First-principles data

BaPbZr2O6 in Pmm2, -1% isotropic strain within the (001) plane by DFT (PBEsol) → calculated minimum direct band gap 3.609 eV